Simulation summary

compound & symmetry & system & method & result \\
\hline
MgTl2MnF6 & #225 & - & DD-RSH-CAM & calculated width of the largest electronic gap close to EF 6.560 eV; calculated energy of the lowest unoccupied state relative to the highest occupied state 6.560 eV; largest atomic spin magnetic moment 4.569 Bohr magnetons \\
WPd4 & - & thin film exposing the (001) face, thickness ≈ 8 Å, Ag substituted for the outermost Pd & DFT-PBEsol & work function 4.55 eV \\